crystal  space group  case  functional  remark  result
N dangling bond bonded to two Si, close to the interface of Si3N4 on polar GaN faces  -  3.4 Å into the amorphous Si3N4 from interface 2, the N face, (000-1), of GaN against Si3N4, Fermi level at the VBM of GaN, against H2 molecules  HISS  one site in one model; not checked against measurements  E_form(q = 0) with respect to the H-passivated site 2.25 eV; E_form(q = -1) with respect to the H-passivated site 4.34 eV
gas-phase DI process e⁻ + RuF(OH) → 2e⁻ + RuF⁺ + OH  -  -  B2GP-PLYP-D3(BJ)//ωB97X-D3(BJ)  not checked against measurements  reaction threshold energy from thermochemistry at 0 K 12.32 eV
a (001) superlattice of perovskite SrTiO3 and BaZrO3  -  3 and 1 cation planes in turn, stress-free, space group Pc, pseudocubic axes a ≤ b, single domain at 0 K and fixed strain  DFT-PBEsol  the same calculation in r2SCAN+rVV10 missed its lab check; the cell is polar, so this may be a frozen ferroelectric's response; omits the quantum motion that keeps real SrTiO3 non-polar  finite-field dielectric constant along the stacking direction between ±1 MV/cm 84.5; polarization induced by 1 MV/cm (normal to the layers, in the stiffer sense) 6.74 μC/cm²; energy density stored at 1 MV/cm (normal to the layers, in the stiffer sense) 3.25 J/cm³; polarization induced by 1 MV/cm (normal to the layers, in the softer sense) 8.05 μC/cm²; energy density stored at 1 MV/cm (normal to the layers, in the softer sense) 4.09 J/cm³
quartz (silica)  P3221  complex formed by a F interstitial defect and a F interstitial defect, charge -1, spin 1/2, about C1 symmetry, nucleus: O with 2 Si at 1.63 to 1.75 Å, 2.25 Å from the atom with the most spin  PBEsol on HSE06 geometries  this charge is never the stable one; HSE06, which gave the structure, may spread the hole too far  a_iso(¹⁷O) -18.2 MHz; ¹⁷O dipolar hyperfine coupling T (A∥ = a_iso + 2T) -54.3 MHz; ¹⁷O quadrupolar coupling constant CQ 5.45 MHz; net spin within the atom's Voronoi cell 0.345 electrons
Pt in place of one Si atom 0.3 Å below the Ni/Si-terminated NiSi(111) surface  -  axes b < a < c  rev-vdW-DF2  this method missed its lab check on pure metals  ΔE_sub (Pt from Pt(s), Si to Si(s)) 0.68 eV; ΔE_seg (this site minus the equivalent site at 4.9 Å depth) -0.72 eV
pristine (100) surface of TiN  -  reaction Ru(EtCp)(dmpd) → Ru(dmpd)* + EtCp* (Ru(EtCp)(dmpd) = (2,4-dimethylpentadienyl)(ethylcyclopentadienyl)ruthenium) at a full inhibitor layer of butanal (bound by butanal → C4H7O* + ½ H2; 5.6 per nm²), less one molecule per cell,, 1.78 nm² cell, gas at 10 Pa  transition-state theory on r²SCAN+rVV10  not checked against measurements; a structure isn't fully relaxed; a surface atom is drawn up, over an unknown barrier; from a constrained structure, not a true saddle; its electronic state is in doubt; with estimated vibrations  log10(ν / s⁻¹) of the reaction out of the adsorbed state at 250 °C 13.9; log10 of the forward rate constant from the adsorbed state (s⁻¹) at 250 °C -51.3
adsorbate-free Ru(0001) surface  -  ordered monolayer of the phosphonic acid C4H11O3P (R-PO(OH)2 → RPO3H* + ½ H2, R = butyl), 3.97 molecules per nm², 1 per cell  r²SCAN+rVV10 on rev-vdW-DF2 geometries  this kind of calculation missed its lab check; such changes were mostly too negative  work function change upon coating -2.53 eV
gas-phase reaction MoI4 + SiH4 → MoHI3 + SiH3I  -  -  transition-state theory on ωB97M(2)//PBE0-D3(BJ)  not checked against measurements; oxidative addition wasn't searched  log10 of the pseudo-first-order rate constant in s⁻¹ at 100 Pa of co-reactant and 200 °C -7.0; log10 of the pseudo-first-order rate constant in s⁻¹ at 100 Pa of co-reactant and 300 °C -5.3; log10 of the pseudo-first-order rate constant in s⁻¹ at 100 Pa of co-reactant and 400 °C -4.0